Zn2SnGeN4 in Pmn2_1, #31 was studied in HSE06, where its Heyd–Scuseria–Ernzerhof (HSE06) bulk modulus B equals 169 GPa, its shear modulus (HSE06) equals 88 GPa and its elastic modulus E at the HSE06 level equals 224 GPa.

gamma-tin nitride was studied in r2SCAN+rVV10, where its formation enthalpy equals -0.02 eV atom⁻¹.